First-principles data

rhombohedral ZnInGaO4 (indium gallium zinc oxide) [R3m], substitutional Be on the In site, ordered structure, charge state -1, off-center Be, free-carrier scattering neglected, defect concentration 1 × 10²⁰ cm⁻³ by r2SCAN + T-matrix and Boltzmann transport (remark: this method missed its lab check on dopants that give free carriers; the defect's scattering is probably a little low; the real, disordered material conducts heat much less well) → mean phonon-defect scattering rate (1 THz) 0.50 ns⁻¹, mean phonon-defect scattering rate (1.5 THz) 2.6 ns⁻¹